Calculated properties

## reaction Ru(CH2CHCHCH2)(PhEt)* → Ru(cyclo[C(CHCH3)CHCHCHCHCH])(CH2CHCHCH2)* + H* on Ru(0001) precovered with 10.1 H per nm², 1.59 nm² cell, PhEt: ethylbenzene
harmonic transition-state theory on optB88-vdW//rev-vdW-DF2 results
remark: the same calculation in rev-vdW-DF2 missed its lab check on clean surfaces' barriers; the search may have missed a lower arrangement of the layer; may be too fast, as any rise to the separated fragments isn't counted
log10 kf(200 °C) in s⁻¹: 7.9
log10 kf(300 °C) in s⁻¹: 8.7
log10 kf(400 °C) in s⁻¹: 9.3
log10 of the unblocked reaction probability per gas-surface encounter at 300 °C (no blocking by the layer): 0.0

## the reaction C2H5* + O* → CH3CH* + OH* on Ir(211)
harmonic transition-state theory on r²SCAN+rVV10//rev-vdW-DF2 results
remark: the same calculation in rev-vdW-DF2 missed its lab check on barriers
log10 of the forward rate constant in s⁻¹ at 200 °C, per site at unit coverages: -4.1
log10 of the forward rate constant in s⁻¹ at 300 °C, per site at unit coverages: -1.0
log10 of the forward rate constant in s⁻¹ at 400 °C, per site at unit coverages: 1.2
log10 of the reverse reaction rate per site in s⁻¹ at unit coverages and 300 °C: -3.1

## the reaction RhCl(PF3)2* → RhCl(PF3)* + PF3* on Rh(111) precovered with 5.1 H per nm², 1.57 nm² cell
harmonic transition-state theory on RPBE//rev-vdW-DF2 results
remark: it may split as it lands; may be too fast, as any rise to the separated fragments isn't counted
log10 kf(200 °C) in s⁻¹: 10.1
log10 kf(300 °C) in s⁻¹: 10.6
log10 kf(400 °C) in s⁻¹: 10.9

## reaction SiCH3* + H* → CH4* + Si* on Si-terminated hexagonal MoSi2(10-11)
harmonic transition-state theory on rev-vdW-DF2 results
remark: this method missed its lab check on barriers
log10 of the forward rate constant in s⁻¹ at 200 °C, per site at unit coverages: -8.9
log10 of the forward rate constant in s⁻¹ at 300 °C, per site at unit coverages: -5.0
log10 of the forward rate constant in s⁻¹ at 400 °C, per site at unit coverages: -2.3
log10 of the reverse reaction rate per site in s⁻¹ at unit coverages and 300 °C: -3.1

## the reaction CH2NH* → CH2* + NH* on Mo(110)
harmonic transition-state theory on rev-vdW-DF2 results
remark: this method missed its lab check on barriers
log10 kf(200 °C) in s⁻¹: 6.1
log10 kf(300 °C) in s⁻¹: 7.4
log10 kf(400 °C) in s⁻¹: 8.3
log10 of the reverse reaction rate per site in s⁻¹ at unit coverages and 300 °C: -3.0
log10 of the probability of reaction per surface impingement from the gas at 300 °C: 0.0

## reaction SiF* + H* → HF* + Si* on Si/Ti-terminated C54-TiSi2(131) (axes a < b < c)
harmonic transition-state theory on RPBE//rev-vdW-DF2 results
remark: only an estimate, as no saddle converged
log10 of the forward rate constant in s⁻¹ at 200 °C, per site at unit coverages: 3.9
log10 of the forward rate constant in s⁻¹ at 300 °C, per site at unit coverages: 5.4
log10 of the forward rate constant in s⁻¹ at 400 °C, per site at unit coverages: 6.5
log10 of the reverse reaction rate per site in s⁻¹ at unit coverages and 300 °C: 9.6

## surface reaction BH2N(C(CH3)(NCH3))(CH3)(ads) → Me-amd(ads) + BH2(ads) on Ni(111), Me-amd: N,N'-dimethylacetamidinate
harmonic transition-state theory on rev-vdW-DF2 results
remark: this method missed its lab check on barriers
log10 kf(200 °C) in s⁻¹: 4.5
log10 kf(300 °C) in s⁻¹: 6.1
log10 kf(400 °C) in s⁻¹: 7.2
log10 of the reverse reaction rate per site in s⁻¹ at unit coverages and 300 °C: 9.8
log10 of the probability of reaction per surface impingement from the gas at 300 °C: 0.0

## reaction Ta(N(CH3)2)2(NH2)* → Ta(N(CH3)2)2(NH)* + H* on N-terminated ε-TaN(10-11)
harmonic transition-state theory on RPBE//rev-vdW-DF2 results
log10 kf(200 °C) in s⁻¹: 3.5
log10 kf(300 °C) in s⁻¹: 5.1
log10 kf(400 °C) in s⁻¹: 6.3
log10 of the reverse reaction rate per site in s⁻¹ at unit coverages and 300 °C: -8.6